InGaZnO₄ quenched into the amorphous state at 270 K ps⁻¹, In atom (with a share of the trapped electrons; neighbours O at 2.07, 2.19, 2.19, 2.23 and 2.41 Å; nearest metal In at 2.84 Å; 3.82 Å from the defect) at an O vacancy holding one H (charge -1; as H on metal; the missing O was bonded to 2 In and 1 Zn; nearest metals In at 1.9 Å, In at 2.0 Å, In at 2.6 Å, Ga at 3.2 Å and Ga at 3.3 Å) by HSE06 on r2SCAN geometries (remark: such values missed their lab check, which had only other elements; a learned potential made the glass; metals trap two of the electrons, and in HSE06 such forms are almost never as stable as charge +1; includes a lasting rearrangement of the glass) → quadrupole coupling constant C_Q of ¹¹⁵In -135 MHz, quadrupole asymmetry parameter η 0.35